Pt2IBr2Cl3 (Cc) by mBEEF (remark: doubtful: it includes the strain energy of another functional's geometry) -> formation energy per atom -0.44 eV atom⁻¹